First-principles data

formula  symmetry  functional  remark  formation energy [eV/atom]
orthorhombic Pd-Au-Zn compound Pd2Au5Zn  Pbam, no. 55  HSE  -  -0.2
cubic Mn-Cr-Pt compound MnCr3Pt12  Im-3m, no. 229  DFT-LDA  -  -0.2
trigonal magnesium yttrium copper phosphide (MgYCuP2)  P3m1, no. 156  r²SCAN  -  -1.1
rhombohedral scandium nickel platinum selenide (Sc4NiPt3Se14)  R-3m, no. 166  r²SCAN  -  -1.0
ErAgTe2  P-421m  r²SCAN  -  -1.2
YSI  Pmmn  rVV10  -  -2.1
rhombohedral Ag1 F2 H1  R-3m, no. 166  GGA-PBEsol  -  -1.3
monoclinic As4 Ca5 P4  C2/m, no. 12  r2SCAN-L  doubtful: it includes the strain energy of another functional's geometry  -1.0